Simulation summary

With r2SCAN+rVV10, we obtain for rhombohedral Cu2Pd3Te4 [R-3m] a net magnetization of 0.00 μ_B/atom.